First-principles data

Calculations on interstitial O next to interstitial O in α-Al2O3 (space group R-3c) (charge -1, spin 1/2, about C1 symmetry, nucleus: O with 3 Al at 1.82 to 1.92 Å and 1 O at 1.90 Å, part of the defect, 1.9 Å from the atom with the most spin) with HSE06 (remark: this charge is never the stable one) yield a ¹⁷O HFC principal value A$_{ii}$ (lowest in magnitude) of 21.7 MHz, a principal component of A(¹⁷O) with the second-largest magnitude of 22.3 MHz, a principal component of A(¹⁷O) with the largest absolute value of -213 MHz and a core spin-polarisation contribution to A$_{iso}$(¹⁷O) of 66.1 MHz.
Calculations on a free-standing (001) slab of tetragonal (P42/nmc) ZrO$_{2}$ with 6 cation layers (hkl for a 3.6 × 3.6 × 5.2 Å cell, 2 O_ads (peroxo) per 26 Å² cell per side) with one-shot HSE06 on r²SCAN+rVV10 orbitals and geometries (remark: not checked against measurements; the k-mesh can miss a band edge) yield a mean electron affinity χ of the two faces, referenced to the bulk conduction band minimum of 3.25 eV.
With scalar-relativistic ωB97M-V, we obtain for an isolated neutral Mg–Mo atom pair (lowest-lying state found, measured from the free-atom dissociation limit) (remark: not checked against measurements) a pair potential V(r) at r = 0.2 Å of 9411.7 eV, a pair potential V(r) at r = 0.25 Å of 5796.6 eV, a pair potential V(r) at r = 0.3 Å of 3775.1 eV, a pair potential V(r) at r = 0.35 Å of 2592.8 eV, a pair potential V(r) at r = 0.4 Å of 1861.8 eV and a pair potential V(r) at r = 0.45 Å of 1371.0 eV.
Calculations on the dissociation of adsorbed AlH$_{2}$F into adsorbed AlHF and H on the Al/Rh-terminated RhAl(110) surface with RPBE//rev-vdW-DF2 yield an activation barrier relative to the adsorbed reactant of 0.02 eV and an energy of the activated complex relative to the reactant in the gas phase of -2.56 eV.
With PBEsol ΔSCF on r²SCAN+rVV10 geometries, we obtain for a surface Mo atom (bonded to 10 Mo, and to F of the adsorbate; level with the adsorbate-free surface's top heavy atom; one of 7 alike) beside reacted ClF3 (split into Cl (on Mo) and 3 × F (on Mo)) on clean Mo(110) (adsorbate coverage of 0.89 per nm²) (remark: its lab check passed, but had no case like this; other products may be lower) a Mo 3d5/2 core-level binding energy (CLBE, Fermi-level reference, aligned to one measured peak) of 227.85 eV and an E$_{B}$(Mo 3d5/2) − E$_{B}$(substrate Mo 3d5/2) of -0.05 eV.
With rev-vdW-DF2, we obtain for the conversion of Ta(NH)Cl$_{2}$* to Ta(HCl)NCl* on N-terminated ε-TaN(10$\bar{1}$1) (remark: this method missed its lab check; only an estimate, as no saddle converged; further bonds break past the saddle) an activation barrier relative to the adsorbed reactant of 2.59 eV.
Calculations on an excess Zn atom in non-crystalline Al$_{2}$SiO$_{5}$ (defect charge +2, E$_{F}$ at mid-gap, mean over cells (lowest-energy site in each)) with HSE06 on r²SCAN geometries (remark: not checked against measurements; a learned potential made the glass) yield a solution energy relative to a free zinc atom of -1.01 eV.
With ωB97M-V//ωB97X-D3(BJ), we obtain for gaseous Mo(iPrCp)2H (name: hydridobis(isopropylcyclopentadienyl)molybdenum) (remark: not checked against measurements) a vertical ionization energy of 5.92 eV, an EA (vertical) of 0.52 eV, an AEA of 0.69 eV and a vertical photodetachment energy of the anion of 0.76 eV.
With harmonic transition-state theory on RPBE//rev-vdW-DF2, we obtain for the surface reaction H$_{2}$O* + I* ⟶ HI* + OH* on the Ir(111) slab a log10 k$_{fwd}$ (s⁻¹ per site, unit coverages) at 200 °C of -8.8, a log10 k$_{fwd}$ (s⁻¹ per site, unit coverages) at 300 °C of -5.2, a log10 k$_{fwd}$ (s⁻¹ per site, unit coverages) at 400 °C of -2.7 and a log10 of the reverse rate constant in s⁻¹ at 300 °C, per site at unit coverages of 11.5.
Calculations on the reaction OH* + iPrOH → OiPr* + H2O (iPrOH = isopropanol) on amorphous SiO$_{2}$ with 4.1 OH/nm² (surface cell area 1.45 nm², p = 10 Pa) with transition-state theory on r²SCAN+rVV10 (remark: this method missed its lab check on sticking probabilities; one patch of a glass that a learned potential made; the slab has a lower form) yield an Arrhenius activation energy for reaction from the adsorbed state (250 °C) of 1.29 eV, a log10 of the prefactor of the reaction from the adsorbed state in s⁻¹ at 250 °C of 11.5, a log10 of the rate constant from the adsorbed state in s⁻¹ at 250 °C of -0.8, a log10 of the back-reaction rate constant in s⁻¹ at 250 °C of 5.8 and a log10 of the reactive sticking coefficient at 250 °C of -8.6.
With HSE06 on r²SCAN geometries, we obtain for the (111) nanotwin three interplanar spacings thick in SiC (space group F$\bar{4}$3m, #216) (interface pair recurring every 53 Å) (remark: not checked against measurements; a shift away from the gap comes only from the repetition; not converged with the faults' spacing) a calculated band-gap shrinkage of 0.016 eV, a valence-band offset relative to the perfect crystal (positive when the edge is higher) of 0.055 eV and a conduction band offset relative to the perfect crystal (positive upward) of 0.039 eV.
Calculations on O vacancy near the amorphous HfO$_{2}$/amorphous In$_{3}$GaZn$_{2}$O$_{8}$ interface (0.5 Å into the amorphous In3GaZn2O8 from interface 1, total charge +2, reaction: H in the O vacancy + H on a nearby anion → the vacancy + H2) with HSE06 (remark: one path at one site in one model; the reactants have a lower arrangement; not checked against measurements) yield a forward activation energy of 0.89 eV and a reaction energy, ΔE of 0.76 eV.
With LDA, we obtain for wurtzite-type GaN with magnesium substituted on 4.17% and niobium on 2.08% of the cation sites (zero pressure, single Ga$_{45}$Mg$_{2}$NbN$_{48}$ SQS realization, uniform (no nucleation or domain walls) switching through the layered hexagonal structure) (remark: not checked against measurements) a ferroelectric switching energy barrier of 425.3 meV per formula unit, an energy of the polarization-reversed state with respect to the starting state, for a fixed dopant arrangement of 0.5 meV per formula unit and a spontaneous polarization P$_{s}$ (half the switched charge along c) of 134.8 μC/cm2.
Calculations on the gas-phase dissociative ionization e⁻ + GeMeEt → GeEt + CH3⁺ + 2 e⁻ with CCSD(T)//ωB97X-D3(BJ) (remark: not checked against measurements) yield a thermodynamic energy threshold E$_{thr}$ at 0 K of 12.55 eV.
Calculations on aqueous [PtCl2(OH)2(H2O)2] (octahedral, singlet) with B3LYP-D4/C-PCM with no outer waters yield an internuclear distance between the most positively charged H and the O bonded to it of 0.977 Å, a zero-point energy (ZPE) of 212.0 kJ/mol and a coordination number of platinum of 6.
With HSE06, we obtain for an O vacancy near the interface of Al2O3 on Si(001) (4.3 Å into the amorphous Al2O3 from interface 1, the upper (001) face of Si against Al2O3, at a site bonded to 3 Al) (remark: one site in one model) a net spin moment, q = +2 of 0.00 μ_B and a closest Al–Al distance across the vacancy at charge +2 of 3.41 Å.